DFT results

According to transition-state theory on rev-vdW-DF2//r2SCAN+rVV10, HfCl4 adsorbed on a full inhibitor layer of butanethiol (bound by BuSH → C4H9S* + ½ H2; 5.6 per nm²) on bare TiN(100) (1.78 nm² cell, gas at 10 Pa) (remark: not checked against measurements; the reference layer relaxed to a lower form; with estimated vibrations) has a log10 of the equilibrium fractional coverage by the intact molecule, ignoring reactions (250 °C) of -10.7.
At the transition-state theory on r2SCAN+rVV10 level, MoCl5 adsorbed on a full inhibitor layer of aniline (bound by aniline + OH* → C6H6N* + H2O; 2.7 per nm²) on amorphous MoO3 with an OH density of 4.1 nm⁻², as a model of native Mo oxide (lateral cell area 1.46 nm², under 10 Pa of gas) (remark: not checked against measurements; one patch of a glass that a learned potential made; with estimated vibrations) shows a log10 of the equilibrium fractional coverage by the intact molecule, ignoring reactions (400 °C) of -5.6.
According to transition-state theory on rev-vdW-DF2//r2SCAN+rVV10, tetrakis(dimethylamido)hafnium adsorbed on a full inhibitor layer of trimethoxy(propyl)silane (bound by Si(nPr)(OMe)3 + H* → SiC5H13O2* + CH4O; 2.8 per nm²), less one molecule per cell, on amorphous SiO2 with 4.1 OH per nm² (1.45 nm² cell, gas at 10 Pa) (remark: not checked against measurements; one patch of a glass that a learned potential made; the slab has a lower form; with estimated vibrations) has a log10 of the equilibrium fractional coverage by the intact molecule, ignoring reactions (250 °C) of -8.9.
At the transition-state theory on HSE06-D3(BJ)//r2SCAN+rVV10 level, Mo(CO)6 adsorbed on a full inhibitor layer of 2,2,6,6-tetramethyl-3,5-heptanedione (enol) (bound by Hthd + OH* → C11H19O2* + H2O; 1.8 per nm²) on amorphous Al2O3 with 7.2 OH per nm² (1.11 nm² cell, gas at 10 Pa) (remark: not checked against measurements; one patch of a glass that a learned potential made; the slab has a lower form; with estimated vibrations) shows a log10 of the equilibrium fractional coverage by the intact molecule, ignoring reactions (250 °C) of -9.2.